1. α-cristobalite SiO2(101) surface with 4.9 single silanol groups per nm², band of the antisymmetric deformation of CH3 bonded to In (4 modes per cell) at the reacting site after the step Hf-O-H* + InMe3 → Hf-O-InMe2* + CH4 (earlier: HfCl4 binds at O-H and loses Cl as HCl, then H2O replaces the grafted group's Cl with OH, releasing HCl (three times)), 1.6 nm² supercell: rev-vdW-DF2 (remark: such values missed their lab check in r2SCAN+rVV10; the product may have lower forms) harmonic freq. (intensity-weighted avg.) 1404 cm⁻¹